{"formula": "Rb₃LuBr₄Cl₂", "sg": "P1̄", "xc": "r2SCAN+D4", "remark": "doubtful: it includes the strain energy of another functional's geometry", "ΔHf [eV/atom]": -2.30}
{"formula": "SnWSSe₃", "sg": "P3m1", "xc": "r2SCAN+rVV10", "mean density of states in a window of roughly ±0.2 eV centred on EF [states/eV per atom]": 0.101}
{"formula": "NiInSn", "sg": "I4/mmm", "case": "lattice fixed to that of NiAuSn", "xc": "DFT (LDA)", "mean density of states in a window of roughly ±0.2 eV centred on EF [states/eV per atom]": 0.333}
{"formula": "GaSbO₄", "sg": "C2/m", "xc": "DFT-PBEsol", "ΘD (elastic) [K]": 450.7}